| crystal | theory | adsorbate N–O bond length [angstrom] |
|---|---|---|
| Co(CO)(NO) on Co/Si-terminated CoSi(100) | rev-vdW-DF2 | 1.20 |